[HSE] alpha-quartz SiO2 (P3221, trigonal), B–P defect pair (B_Si–P_Si), charge +1, spin 1/2, about C1 symmetry, nucleus: O with 1 B at 1.46 Å and 1 Si at 1.67 Å, 2.17 Å from the atom with the most spin: p-orbital spin population in the atom's PAW sphere = 0.368 electrons
[HSE] monoclinic HfO2 (P21/c), P on Hf's site, charge 0, spin 1/2, about C1 symmetry, nucleus: O with 1 P at 1.59 Å and 2 Hf at 2.19 to 2.22 Å, 1.59 Å from the atom with the most spin (remark: this charge is never the stable one): p-orbital spin population in the atom's PAW sphere = 0.063 electrons
[HSE] β-Si3N4 (P63/m, hexagonal), Ge dopant on a N site, charge +2, spin 1/2, on the N site with 3 Si at a mean 1.73 Å, about C1 symmetry, nucleus: N with 3 Si at 1.68 to 1.75 Å, 3.24 Å from the atom with the most spin (remark: this charge is never the stable one): p-orbital spin population in the atom's PAW sphere = 0.030 electrons